DFT results

- Al2BiAs (space group I-42d): r2SCAN+rVV10 and r2SCAN elastic constant C11 91.6 GPa, elastic constant C12 44.2 GPa, elastic constant C13 45.4 GPa, elastic constant C33 90.2 GPa, elastic constant C44 45.0 GPa, elastic constant C66 43.8 GPa
- In2SeS2 (space group I41md): r2SCAN+rVV10 and r2SCAN elastic constant C11 45.8 GPa, elastic constant C12 8.6 GPa, elastic constant C13 10.2 GPa, elastic constant C33 35.9 GPa, elastic constant C44 13.6 GPa, elastic constant C66 6.1 GPa
- SrLaSbTe (space group R3m): r2SCAN+rVV10 and r2SCAN elastic constant C11 80.2 GPa, elastic constant C12 22.9 GPa, elastic constant C13 31.0 GPa, elastic constant C33 66.3 GPa, elastic constant C44 35.5 GPa, elastic constant C14 12.7 GPa
- BaCaMgSbAs (space group Cmc21): r2SCAN+rVV10 and r2SCAN elastic constant C44 24.2 GPa, elastic constant C55 24.4 GPa, elastic constant C66 35.1 GPa
- LiNbO3-type NiTiO3: r2SCAN+U and HSE06 elastic constant C11 335 GPa, elastic constant C12 148 GPa, elastic constant C13 134 GPa, elastic constant C33 296 GPa, elastic constant C44 77.2 GPa, elastic constant C14 8.9 GPa
- chalcopyrite ZnSiP2 (space group I-42d): r2SCAN elastic constant C11 150 GPa, elastic constant C12 62.6 GPa, elastic constant C13 68.2 GPa, elastic constant C33 148 GPa, elastic constant C44 77.6 GPa, elastic constant C66 75.2 GPa
- MgTiSiO5 (space group Cc): r2SCAN elastic constant C46 6.3 GPa
- CeZrF7 (space group P21): r2SCAN+U and HSE06 elastic constant C44 18.1 GPa, elastic constant C55 18.3 GPa, elastic constant C66 64.8 GPa, elastic constant C15 5.1 GPa, elastic constant C25 8.3 GPa, elastic constant C35 -7.3 GPa
- CaAl4S7 (space group Pmn21): r2SCAN elastic constant C44 12.8 GPa, elastic constant C55 15.2 GPa, elastic constant C66 17.4 GPa
- SrAg2GeSe2S2 (space group C2): r2SCAN elastic constant C44 15.9 GPa, elastic constant C55 9.3 GPa, elastic constant C66 18.8 GPa, elastic constant C15 0.8 GPa, elastic constant C25 -2.7 GPa, elastic constant C35 2.6 GPa
- Co2Mn3O8 (space group Pmn21): r2SCAN+U and PBEsol+U elastic constant C11 351 GPa, elastic constant C12 120 GPa, elastic constant C13 99.2 GPa, elastic constant C22 327 GPa, elastic constant C23 102 GPa, elastic constant C33 214 GPa
- Ag2WSe4 (space group I-42m): r2SCAN+rVV10 and r2SCAN elastic constant C11 69.4 GPa, elastic constant C12 12.6 GPa, elastic constant C13 14.1 GPa, elastic constant C33 24.2 GPa, elastic constant C44 13.2 GPa, elastic constant C66 10.3 GPa
- Ga2Se2S (space group Cc): r2SCAN elastic constant C46 -0.8 GPa
- Hf2FePtSb2 (space group I-42d): r2SCAN elastic constant C11 255 GPa, elastic constant C12 106 GPa, elastic constant C13 98.7 GPa, elastic constant C33 261 GPa, elastic constant C44 75.7 GPa, elastic constant C66 72.8 GPa
- AgAlTeS (space group Cc): r2SCAN+rVV10 and r2SCAN elastic constant C46 -2.4 GPa
- La2Mo3O12 (space group P-421m): r2SCAN elastic constant C11 90.5 GPa, elastic constant C12 37.7 GPa, elastic constant C13 32.4 GPa, elastic constant C33 81.5 GPa, elastic constant C44 18.3 GPa, elastic constant C66 22.4 GPa
- Mg2CdZn2Se5 (space group Imm2): r2SCAN+rVV10 and r2SCAN elastic constant C44 28.9 GPa, elastic constant C55 28.4 GPa, elastic constant C66 11.3 GPa
- alpha′-Ga2S3 (space group Cc): r2SCAN elastic constant C46 -2.1 GPa
- Sr2YCu2FeO7 (space group Ima2): r2SCAN+U and HSE06 elastic constant C11 190 GPa, elastic constant C12 76.1 GPa, elastic constant C13 70.8 GPa, elastic constant C22 236 GPa, elastic constant C23 85.4 GPa, elastic constant C33 260 GPa
- tetracalcium phosphate (Ca4O(PO4)2): r2SCAN elastic constant C11 169 GPa, elastic constant C12 53.8 GPa, elastic constant C13 56.5 GPa, elastic constant C22 141 GPa, elastic constant C23 42.4 GPa, elastic constant C33 155 GPa
- CaZn2Ti2O7 (space group Imm2): r2SCAN elastic constant C44 54.9 GPa, elastic constant C55 43.5 GPa, elastic constant C66 69.0 GPa
- chalcopyrite InAlAs2: r2SCAN+rVV10 and r2SCAN elastic constant C11 101 GPa, elastic constant C12 52.8 GPa, elastic constant C13 53.1 GPa, elastic constant C33 100 GPa, elastic constant C44 47.8 GPa, elastic constant C66 47.6 GPa
- MgCd2Se2S (space group Cmc21): r2SCAN+rVV10 and r2SCAN elastic constant C44 13.6 GPa, elastic constant C55 13.6 GPa, elastic constant C66 15.2 GPa
- Ag2CdSiO4 (space group I-4): r2SCAN elastic constant C11 162 GPa, elastic constant C12 107 GPa, elastic constant C13 74.0 GPa, elastic constant C33 118 GPa, elastic constant C44 15.2 GPa, elastic constant C66 6.9 GPa